Simulation summary

According to r2SCAN meta-GGA, ordered Hf$_{0.5}$Zr$_{0.5}$Al$_3$ (No. 63) has a formation energy referenced to the I4/mmm phases of ZrAl$_3$ and HfAl$_3$ of 0.393 meV atom⁻¹.